Relaxed structures from a DFT study of these cases:
- bulk polar (Pca21) Hf0.5Zr0.5O2; ordered alloy, stress-free
- bulk rock-salt TiN; stress-free
- a shorted capacitor of polar (Pca21) Hf0.5Zr0.5O2 (001) between Ti-ended TiN(111) electrodes; 8 cation planes thick, ordered alloy, rock-salt TiN strained to fit the film, abrupt single-domain model

They can include metastable forms, forms that only their symmetry keeps from distorting, and reference structures, such as a clean host or a free molecule. Many lattices were held, and may come from another functional. Learned potentials proposed many of the starting structures, and made any amorphous part.

A periodic stack of film and electrode (21 Hf, 6 La, 30 N, 93 O, 40 Ti and 21 Zr atoms), relaxed in r2SCAN+rVV10 with its third lattice vector free:
211
Lattice="5.2453 0 0 0.0046 15.1053 0 0.943 1.5835 30.6059" pbc="T T T"
Hf 5.241 9.858 0.022
Zr 2.621 12.52 0.054
O 0.847 1.445 0.705
O 3.507 5.867 0.664
O 0.875 6.521 0.722
O 3.469 0.774 0.804
O 3.523 10.913 0.79
O 0.883 11.484 0.782
O 4.129 3.433 1.047
O 1.493 3.872 1.058
O 4.152 8.493 1.114
O 1.495 13.902 1.123
O 1.515 8.892 1.222
O 4.17 13.545 1.199
Hf 0.238 2.474 2.417
Zr 2.867 4.848 2.412
Hf 0.275 7.526 2.479
Zr 2.882 9.88 2.516
Hf 0.259 12.553 2.491
Zr 2.878 14.906 2.508
O 4.624 0.827 3.242
O 1.976 1.497 3.18
O 4.63 5.842 3.172
O 2.004 6.526 3.187
O 4.658 10.87 3.241
O 2.024 11.579 3.213
O 3.916 3.477 3.654
O 1.276 3.852 3.66
O 3.949 8.49 3.712
O 3.944 13.531 3.743
O 1.289 13.923 3.725
O 1.303 8.885 3.751
Zr 2.54 2.477 4.972
Hf 5.165 4.823 4.96
Zr 2.547 7.506 5.015
Hf 5.174 9.857 5.024
Zr 2.55 12.548 5.032
Hf 5.166 14.899 5.014
O 3.4 0.769 5.695
O 0.787 1.479 5.722
O 3.417 5.797 5.678
O 0.778 6.51 5.709
O 3.409 10.83 5.705
O 0.784 11.548 5.739
O 4.126 3.451 6.221
O 1.48 3.853 6.222
O 4.12 8.481 6.263
O 1.48 8.879 6.273
O 4.122 13.525 6.276
O 1.476 13.923 6.267
Hf 0.256 2.495 7.511
Zr 2.879 4.831 7.513
Hf 0.261 7.521 7.531
Zr 2.88 9.867 7.548
Hf 0.259 12.563 7.543
Zr 2.879 14.91 7.541
O 4.643 0.8 8.239
O 2.009 1.517 8.217
O 4.642 5.828 8.233
O 2.021 6.546 8.209
O 4.648 10.862 8.247
O 2.021 11.586 8.224
O 3.945 3.462 8.769
O 1.302 3.864 8.772
O 3.954 8.494 8.795
O 1.306 8.892 8.799
O 3.95 13.535 8.8
O 1.307 13.933 8.797
Hf 5.167 4.824 10.045
Zr 2.541 2.485 10.055
Zr 2.547 7.516 10.065
Hf 5.169 9.856 10.065
Zr 2.547 12.551 10.072
Hf 5.167 14.896 10.058
O 3.404 0.771 10.748
O 3.412 5.804 10.742
O 3.408 10.834 10.747
O 0.773 1.485 10.768
O 0.781 6.517 10.772
O 0.775 11.559 10.77
O 4.118 3.459 11.303
O 1.473 3.855 11.307
O 4.122 8.489 11.328
O 1.479 8.888 11.324
O 4.119 13.532 11.332
O 1.474 13.926 11.32
Hf 5.497 2.499 12.581
Zr 2.882 4.837 12.586
Hf 5.518 7.535 12.595
Zr 2.893 9.865 12.601
Hf 5.511 12.568 12.591
Zr 2.878 14.905 12.593
O 1.996 1.512 13.275
O 4.636 5.848 13.33
O 2.012 6.543 13.3
O 4.645 10.875 13.324
O 2.019 11.589 13.275
O 4.615 0.819 13.351
O 3.974 3.454 13.832
O 1.325 3.882 13.84
O 3.992 8.481 13.864
O 1.346 8.918 13.858
O 3.977 13.522 13.867
O 1.323 13.96 13.853
Zr 2.488 2.502 15.123
Hf 5.126 4.809 15.138
Zr 2.496 12.577 15.139
Zr 2.508 7.541 15.168
Hf 5.127 9.825 15.151
Hf 5.086 14.863 15.161
O 1.134 1.128 15.981
O 3.749 1.122 16.032
O 1.182 6.152 16.008
O 3.806 6.171 16.008
O 1.186 11.189 15.978
O 3.795 11.196 15.97
O 3.804 3.689 16.313
O 1.164 13.695 16.343
O 1.202 3.62 16.355
O 1.204 8.669 16.372
O 3.826 8.717 16.382
O 3.783 13.741 16.417
La 5.064 2.367 17.711
La 5.125 7.329 17.71
La 5.136 12.327 17.733
La 2.389 15.058 17.723
La 2.519 4.95 17.776
La 2.519 10.056 17.757
O 3.402 2.973 19.361
O 3.425 12.022 19.376
O 1.021 13.573 19.451
Ti 4.34 4.457 20.647
Ti 4.282 1.514 20.71
Ti 1.8 2.949 20.677
Ti 1.68 6.027 20.742
Ti 1.684 8.983 20.725
Ti 4.348 10.53 20.667
Ti 1.827 12.055 20.673
Ti 4.384 13.541 20.672
Ti 4.297 7.5 20.759
Ti 1.633 14.992 20.784
N 2.569 1.456 21.831
N 5.21 2.983 21.809
N 2.584 4.491 21.817
N 5.199 5.991 21.826
N 2.58 7.5 21.848
N 5.206 9.006 21.821
N 2.601 10.501 21.821
N 5.23 12.024 21.795
N 2.607 13.536 21.829
N 5.191 15.066 21.825
Ti 0.83 1.481 23.019
Ti 3.446 2.983 23.03
Ti 0.824 4.482 23.007
Ti 3.469 5.98 23.026
Ti 3.475 9.02 23.029
Ti 0.846 10.514 22.999
Ti 3.46 12.027 23.01
Ti 0.848 13.527 23.031
Ti 3.482 15.051 22.993
Ti 0.84 7.501 23.051
N 4.319 1.474 24.245
N 4.35 10.504 24.25
N 1.727 12.011 24.246
N 4.342 13.535 24.229
N 1.706 15.057 24.245
N 1.701 2.986 24.254
N 4.334 4.485 24.261
N 1.711 5.99 24.27
N 4.334 7.498 24.279
N 1.706 9.007 24.274
Ti 2.574 1.457 25.483
Ti 5.215 2.977 25.494
Ti 2.578 4.485 25.516
Ti 5.201 5.989 25.532
Ti 2.593 7.501 25.525
Ti 5.22 9.001 25.542
Ti 2.604 10.515 25.495
Ti 5.206 12.013 25.475
Ti 2.6 13.554 25.471
Ti 5.179 15.071 25.473
N 3.493 12.034 26.635
N 0.87 13.539 26.63
N 6.042 1.473 26.686
N 3.436 2.974 26.693
N 0.861 4.497 26.707
N 3.482 5.976 26.749
N 6.069 7.506 26.719
N 3.457 9.005 26.714
N 0.835 10.509 26.713
N 3.447 15.053 26.651
Ti 1.774 12.021 27.738
Ti 4.369 13.525 27.714
Ti 1.713 15.075 27.748
Ti 4.237 1.454 27.809
Ti 1.637 2.983 27.829
Ti 4.382 4.433 27.81
Ti 1.736 6.024 27.796
Ti 4.287 10.541 27.844
Ti 4.34 7.495 27.853
Ti 1.735 9.005 27.872
O 5.287 12.11 28.917
O 2.665 13.57 28.911
O 5.195 2.837 29.068
O 5.081 15.09 29.141
O 2.417 16.501 29.084
O 2.418 10.607 29.188
Hf 6.067 16.553 30.525
Zr 3.526 3.996 30.557
Hf 6.149 6.491 30.574
Zr 3.502 9.076 30.556

A periodic stack of film and electrode (21 Hf, 6 La, 30 N, 93 O, 40 Ti and 21 Zr atoms), relaxed in r2SCAN+rVV10 with its third lattice vector free:
211
Lattice="5.2453 0 0 0.0046 15.1053 0 0.9242 2.1634 30.6082" pbc="T T T"
O 0.621 1.929 0.536
O 0.921 7.367 0.539
O 2.404 10.182 0.465
O 0.225 11.84 0.504
O 3.242 0.886 0.604
O 1.514 4.331 1.133
O 4.105 3.779 1.206
O 3.823 6.362 1.172
O 3.987 13.682 1.223
O 1.415 14.038 1.166
O 4.333 8.996 1.344
Hf 0.207 2.687 2.382
Hf 5.273 7.517 2.421
Hf 0.162 12.784 2.386
Zr 2.811 15.051 2.371
Zr 2.901 4.972 2.483
Zr 2.899 10.028 2.511
O 1.964 11.769 2.995
O 1.943 1.681 3.123
O 4.593 1.006 3.165
O 1.797 6.619 3.193
O 4.531 11.1 3.23
O 1.227 9.065 3.451
O 4.404 6.105 3.591
O 1.24 4.001 3.736
O 3.898 13.727 3.709
O 1.26 14.075 3.711
O 3.913 3.61 3.758
O 3.873 8.641 3.754
Zr 2.5 2.568 4.942
Zr 2.564 7.472 4.909
Hf 5.178 9.95 4.911
Zr 2.538 12.669 4.902
Hf 5.127 15.033 4.929
Hf 5.137 4.878 5.07
O 3.373 0.885 5.699
O 3.415 10.961 5.652
O 0.806 11.606 5.693
O 0.76 1.553 5.752
O 0.823 6.527 5.816
O 3.415 5.936 5.897
O 1.527 8.92 6.126
O 4.182 8.625 6.242
O 4.119 13.633 6.226
O 1.478 13.981 6.224
O 4.09 3.532 6.298
O 1.471 3.897 6.285
Zr 2.86 9.957 7.425
Hf 5.47 2.55 7.527
Hf 0.237 7.59 7.479
Hf 0.245 12.64 7.459
Zr 2.843 14.979 7.48
Zr 2.828 4.89 7.571
O 4.606 10.977 8.238
O 1.985 11.636 8.218
O 4.579 0.891 8.285
O 1.972 1.551 8.266
O 4.589 5.964 8.337
O 1.942 6.572 8.338
O 1.266 8.965 8.736
O 3.905 3.551 8.81
O 1.252 3.904 8.809
O 3.895 8.612 8.77
O 3.907 13.624 8.775
O 1.258 13.989 8.77
Hf 5.16 4.922 10.039
Zr 2.548 7.603 10.024
Hf 5.151 9.945 9.988
Zr 2.524 12.63 10.014
Hf 5.127 14.96 10.037
Zr 2.529 2.512 10.057
O 0.733 1.541 10.774
O 3.438 5.951 10.835
O 3.426 10.95 10.786
O 0.791 11.593 10.775
O 3.42 0.879 10.873
O 0.823 6.544 10.897
O 4.107 3.578 11.286
O 1.471 3.907 11.324
O 4.158 8.595 11.327
O 1.503 8.95 11.315
O 4.096 13.614 11.338
O 1.461 13.979 11.308
Hf 5.451 2.58 12.53
Hf 5.488 12.611 12.535
Zr 2.852 4.921 12.551
Hf 5.528 7.62 12.577
Zr 2.899 9.959 12.561
Zr 2.823 14.928 12.666
O 1.896 1.565 13.178
O 1.998 11.629 13.333
O 4.604 5.99 13.425
O 4.653 10.918 13.358
O 1.965 6.555 13.456
O 4.458 1.055 13.576
O 3.949 3.594 13.757
O 1.184 13.997 13.816
O 1.325 3.872 13.85
O 3.988 8.561 13.886
O 1.374 8.967 13.885
O 3.985 13.493 13.856
Zr 2.629 2.332 14.946
Hf 5.222 4.869 15.041
Hf 5.16 9.9 15.105
Zr 2.457 12.747 15.085
Zr 2.571 7.604 15.16
Hf 4.86 14.935 15.168
O 1.015 1.238 15.977
O 3.842 11.251 16.025
O 1.278 6.165 16.118
O 1.201 11.27 16.075
O 3.962 3.737 16.164
O 3.908 6.247 16.161
O 1.016 13.737 16.315
O 1.353 3.629 16.379
O 1.264 8.736 16.417
O 3.935 8.758 16.415
O 3.786 1.259 16.468
O 3.753 13.708 16.581
Zr 2.281 15.129 17.215
Hf 5.171 2.599 17.423
Zr 2.619 4.961 17.429
Hf 5.249 7.351 17.382
Hf 5.14 12.297 17.408
Zr 2.599 10.058 17.521
O 3.456 2.95 18.68
O 0.806 10.682 18.655
O 3.46 11.935 18.682
O 0.89 16.376 18.704
O 0.778 13.52 18.85
O 3.365 15.032 18.949
Ti 1.739 2.962 19.997
Ti 4.264 4.465 19.966
Ti 1.621 6.017 19.99
Ti 1.575 9.046 20.04
Ti 4.297 10.473 20.003
Ti 4.237 1.443 20.077
Ti 4.219 7.475 20.057
Ti 1.681 12.004 20.061
Ti 4.252 13.523 20.1
Ti 1.601 15.022 20.133
N 5.163 2.954 21.127
N 2.519 4.481 21.139
N 5.127 5.982 21.107
N 2.468 7.508 21.107
N 5.1 8.985 21.155
N 2.521 10.494 21.174
N 5.15 12.012 21.163
N 2.504 13.525 21.208
N 5.114 15.036 21.209
N 2.515 16.555 21.181
Ti 3.386 2.977 22.346
Ti 0.746 4.476 22.302
Ti 3.374 5.978 22.324
Ti 0.764 7.483 22.334
Ti 3.37 8.994 22.332
Ti 0.734 10.504 22.355
Ti 3.385 12.01 22.36
Ti 0.773 13.524 22.387
Ti 3.407 15.051 22.366
Ti 0.778 16.563 22.36
N 1.646 2.972 23.575
N 4.265 4.482 23.567
N 1.629 5.983 23.577
N 4.241 7.482 23.589
N 1.626 8.985 23.589
N 4.257 10.492 23.591
N 1.634 12.007 23.591
N 4.261 13.528 23.599
N 1.639 15.053 23.603
N 4.268 16.568 23.59
Ti 5.133 2.978 24.821
Ti 2.515 4.482 24.807
Ti 5.126 5.979 24.813
Ti 5.119 8.971 24.827
Ti 2.509 10.503 24.8
Ti 5.126 12.007 24.829
Ti 2.512 13.549 24.812
Ti 5.141 15.052 24.847
Ti 2.511 16.539 24.843
Ti 2.512 7.492 24.855
N 3.396 2.965 26.014
N 6.027 4.461 26.013
N 3.377 5.977 26.035
N 5.994 7.484 26.043
N 3.369 8.989 26.038
N 6.004 10.495 26
N 3.397 12.019 25.992
N 6.002 13.547 26.026
N 6.014 16.555 26.025
N 3.387 15.058 26.053
Ti 1.686 2.932 27.089
Ti 4.298 4.519 27.119
Ti 1.56 5.957 27.139
Ti 4.238 10.463 27.105
Ti 1.681 12.026 27.071
Ti 4.19 13.515 27.129
Ti 4.311 16.589 27.13
Ti 4.26 7.463 27.217
Ti 1.604 9.075 27.166
Ti 1.656 14.974 27.193
O 2.464 10.588 28.335
O 5.152 5.985 28.433
O 5.154 9.016 28.413
O 2.511 13.495 28.374
La 1.149 12.072 30.148
La 6.085 2.155 30.3
La 3.543 4.907 30.26
La 0.93 7.4 30.259
La 3.84 9.995 30.252
La 3.485 14.621 30.402
